We ran r²SCAN with HSE06 band edges on Alᵢ in wurtzite AlAs (remark: further charges may be stable) and found that its number of unpaired electrons in the +2 charge state is 1 and its number of unpaired electrons in the +1 charge state is 0.00. When N(O) in SrAl₂GeO₆ [C2/c] (on the 8f position with (x, y, z) = (0.14, 0.21, 0.7)) is calculated with r²SCAN with HSE06 band edges, the number of unpaired electrons in the +1 charge state is 2, the number of unpaired electrons in the 0 charge state is 1 and the number of unpaired electrons in the -1 charge state is 0.00. When Se(Zn) in ordered ZnSe₀.₅S₀.₅ [P3m1] (Wyckoff position 1b at (1/3, 2/3, 0.48)) is calculated with r²SCAN with HSE06 band edges (remark: further charges may be stable), the number of unpaired electrons in the +2 charge state is 0.00, the number of unpaired electrons in the +1 charge state is 1, the number of unpaired electrons in the 0 charge state is 0.00 and the number of unpaired electrons in the -2 charge state is 0.00. When Feᵢ in rhombohedral YOF [R-3m] is calculated with r²SCAN with HSE06 band edges (remark: further charges may be stable), the number of unpaired electrons in the +4 charge state is 4, the number of unpaired electrons in the +2 charge state is 4, the number of unpaired electrons in the +1 charge state is 3 and the number of unpaired electrons in the 0 charge state is 2. When Bi(In) in bixbyite In₂O₃ [Ia-3] (on the 24d position, fractional coordinates 0.28, 0, 0.25) is calculated with r²SCAN with HSE06 band edges (remark: further charges may be stable), the number of unpaired electrons in the +2 charge state is 0.00, the number of unpaired electrons in the +1 charge state is 1 and the number of unpaired electrons in the 0 charge state is 0.00. We ran r²SCAN with HSE06 band edges on Hᵢ in KC₃O₄N₃ [C2/m] and found that its number of unpaired electrons in the +1 charge state is 0.00 and its number of unpaired electrons in the 0 charge state is 1. When S(Mo) in 2H-MoS₂ [P6₃/mmc] is calculated with r²SCAN+rVV10 with HSE06 band edges (remark: The perfect crystal gains by a distortion that a defect or a carrier set off in another calculation, so it is probably unstable at 0 K, and these numbers are for the undistorted form), the number of unpaired electrons in the 0 charge state is 0.00 and the number of unpaired electrons in the -1 charge state is 1. We ran r²SCAN with HSE06 band edges on F(O) in aluminum vanadium oxide AlVO₄ [C2/m] (4i Wyckoff site with reduced coordinates (0.14, 0, 0.01)) (remark: further charges may be stable) and found that its number of unpaired electrons in the +1 charge state is 0.00 and its number of unpaired electrons in the 0 charge state is 1. When Ga(In) in ordered In₁.₅Ga₀.₅O₃ [R-3] is calculated with r²SCAN with HSE06 band edges, the number of unpaired electrons in the +2 charge state is 0.00, the number of unpaired electrons in the +1 charge state is 1 and the number of unpaired electrons in the 0 charge state is 0.00. When v(O) in yttrium aluminum oxide Y₄Al₄O₁₁ [P1] (at (0.22, 0.84, 0.71), Wyckoff 1a) is calculated with r²SCAN with HSE06 band edges (remark: The perfect crystal gains by a distortion that a defect or a carrier set off in another calculation, so it is probably unstable at 0 K, and these numbers are for the undistorted form), the number of unpaired electrons in the +1 charge state is 1, the number of unpaired electrons in the 0 charge state is 0.00, the number of unpaired electrons in the -1 charge state is 1 and the number of unpaired electrons in the -2 charge state is 0.00. We ran r²SCAN+rVV10 with HSE06 band edges on v(C) in Sc₂CF₂ [P-3m1] (remark: further charges may be stable) and found that its number of unpaired electrons in the +3 charge state is 1, its number of unpaired electrons in the +2 charge state is 0.00 and its number of unpaired electrons in the +1 charge state is 1. When Cuᵢ in beta-NaBH₄ [P4₂/nmc] is calculated with r²SCAN with HSE06 band edges (remark: further charges may be stable), the number of unpaired electrons in the +3 charge state is 0.00, the number of unpaired electrons in the +2 charge state is 1, the number of unpaired electrons in the +1 charge state is 0.00 and the number of unpaired electrons in the -1 charge state is 0.00. We ran r²SCAN with HSE06 band edges on Nb(W) in WSb₂O₆ [P-1] (2i Wyckoff site with reduced coordinates (0.27, 0.77, -0.0)) (remark: further charges may be stable) and found that its number of unpaired electrons in the 0 charge state is 1 and its number of unpaired electrons in the -1 charge state is 0.00. We ran r²SCAN+rVV10 with HSE06 band edges on v(Na) in sodium magnesium telluride Na₁₄Mg₂Te₉ [P-3] (direct coordinates 0 0 0.25, Wyckoff symbol 2c) (remark: further charges may be stable) and found that its number of unpaired electrons in the 0 charge state is 1 and its number of unpaired electrons in the -1 charge state is 0.00. We ran r²SCAN with HSE06 band edges on Ca vacancy in Ca5Si2O8(CO3) [P21/c] (site 4e at 0.33 0.01 0.13) (remark: further charges may be stable) and found that its number of unpaired electrons in the -1 charge state is 1 and its number of unpaired electrons in the -2 charge state is 0.00. We ran r²SCAN with HSE06 band edges on Zr on Y's site in YScO3 [Pnma] and found that its number of unpaired electrons in the +1 charge state is 0.00, its number of unpaired electrons in the 0 charge state is 1, its number of unpaired electrons in the -1 charge state is 0.00, its number of unpaired electrons in the -2 charge state is 1 and its number of unpaired electrons in the -3 charge state is 0.00. When N(O) in potassium sodium thorium oxide K₃NaTh₂O₆ [C2/c] (on the 8f position with (x, y, z) = (0.15, 0.27, 0.65)) is calculated with r²SCAN with HSE06 band edges, the number of unpaired electrons in the +1 charge state is 2, the number of unpaired electrons in the 0 charge state is 1 and the number of unpaired electrons in the -1 charge state is 0.00. We ran r²SCAN with HSE06 band edges on Cu(Be) in copper beryllium tin sulfide Cu₂BeSnS₄ [I-42m] and found that its number of unpaired electrons in the 0 charge state is 1 and its number of unpaired electrons in the -1 charge state is 0.00. When Nb(Hf) in ordered Hf₀.₇₅Zr₀.₂₅O₂ [I-42m] (at (0, 0, 0), Wyckoff 2a) is calculated with r²SCAN with HSE06 band edges, the number of unpaired electrons in the +1 charge state is 0.00, the number of unpaired electrons in the 0 charge state is 1 and the number of unpaired electrons in the -1 charge state is 2. We ran r²SCAN with HSE06 band edges on Hf(La) in tetragonal LaOF and found that its number of unpaired electrons in the +1 charge state is 0.00, its number of unpaired electrons in the 0 charge state is 1 and its number of unpaired electrons in the -1 charge state is 0.00. We ran r²SCAN with HSE06 band edges on W on Sb's site in Sr3Al3Ge2SbO14 [P321] and found that its number of unpaired electrons in the +1 charge state is 0.00, its number of unpaired electrons in the 0 charge state is 1 and its number of unpaired electrons in the -1 charge state is 2. We ran r²SCAN with HSE06 band edges on C(O) in Mg₃TeO₆ [R3] (9b (0.04, 0.7, 0.77)) (remark: further charges may be stable) and found that its number of unpaired electrons in the +4 charge state is 0.00, its number of unpaired electrons in the +3 charge state is 1, its number of unpaired electrons in the +2 charge state is 0.00, its number of unpaired electrons in the 0 charge state is 2 and its number of unpaired electrons in the -1 charge state is 1. When Nᵢ in CdCN₂ [R-3m] is calculated with r²SCAN with HSE06 band edges, the number of unpaired electrons in the +1 charge state is 0.00, the number of unpaired electrons in the 0 charge state is 1, the number of unpaired electrons in the -1 charge state is 0.00, the number of unpaired electrons in the -2 charge state is 1 and the number of unpaired electrons in the -3 charge state is 0.00. When Oᵢ in magnesium gallium oxide MgGa₄O₇ [C2/c] is calculated with r²SCAN with HSE06 band edges, the number of unpaired electrons in the +2 charge state is 0.00, the number of unpaired electrons in the +1 charge state is 1, the number of unpaired electrons in the 0 charge state is 0.00, the number of unpaired electrons in the -1 charge state is 1 and the number of unpaired electrons in the -2 charge state is 0.00. We ran r²SCAN+rVV10 with HSE06 band edges on Fe(Zn) in ordered Cd₀.₈Zn₀.₂Se [R3m] and found that its number of unpaired electrons in the +1 charge state is 5 and its number of unpaired electrons in the 0 charge state is 4. When Caᵢ in calcium bismuth fluoride Ca₅Bi₃F [I4/mcm] is calculated with r²SCAN+rVV10 with HSE06 band edges (remark: further charges may be stable), the number of unpaired electrons in the +1 charge state is 1. We ran r²SCAN with HSE06 band edges on Fᵢ in BiB₂O₄F [P3₂] and found that its number of unpaired electrons in the +1 charge state is 0.00, its number of unpaired electrons in the 0 charge state is 1 and its number of unpaired electrons in the -1 charge state is 0.00. When C(Bi) in Ca₆Bi₂AsP [P2₁/c] is calculated with r²SCAN+rVV10 with HSE06 band edges, the number of unpaired electrons in the +3 charge state is 2, the number of unpaired electrons in the +2 charge state is 1, the number of unpaired electrons in the +1 charge state is 0.00, the number of unpaired electrons in the 0 charge state is 1 and the number of unpaired electrons in the -1 charge state is 0.00. When v(Si) in manganese aluminum silicide MnAlSi [I4mm] is calculated with r²SCAN with HSE06 band edges (remark: further charges may be stable), the number of unpaired electrons in the -3 charge state is 1 and the number of unpaired electrons in the -4 charge state is 0.00. When v(Al) in aluminum tantalum oxide AlTaO₄ [I4₁md] is calculated with r²SCAN with HSE06 band edges, the number of unpaired electrons in the +2 charge state is 1, the number of unpaired electrons in the 0 charge state is 1, the number of unpaired electrons in the -1 charge state is 0.00, the number of unpaired electrons in the -2 charge state is 1 and the number of unpaired electrons in the -3 charge state is 0.00. When Co on Sr's site in SrSi7P10 [P1] is calculated with r²SCAN with HSE06 band edges, the number of unpaired electrons in the +2 charge state is 1, the number of unpaired electrons in the +1 charge state is 2, the number of unpaired electrons in the 0 charge state is 1 and the number of unpaired electrons in the -1 charge state is 2. When Cl(O) in tetragonal BaWO₄ is calculated with r²SCAN with HSE06 band edges, the number of unpaired electrons in the +1 charge state is 0.00, the number of unpaired electrons in the 0 charge state is 1 and the number of unpaired electrons in the -1 charge state is 0.00.